{"compound": "FeRu2Sn3", "space_group": "Imma", "method": "optB86b-vdW", "calculated band-gap energy [eV]": 0.0}